DFT results

| Formula | Symmetry | Case | Functional | Result |
|---|---|---|---|---|
| orthorhombic Cu₃NbSe₂S₂ | Cmm2, #35 | free holes | HSE06 + spin-orbit coupling | highest power factor over relaxation time (with a coefficient of at least 100 microvolt per K, 300 K) 11 ×10¹⁰ W/(m K² s) |
| monoclinic GaVO₄ | C2/m, #12 | electron carriers | r2SCAN + spin-orbit coupling | highest power factor over relaxation time (300 K) 40 ×10¹⁰ W/(m K² s); highest power factor over relaxation time (600 K) 49 ×10¹⁰ W/(m K² s); highest power factor over relaxation time (900 K) 47 ×10¹⁰ W/(m K² s) |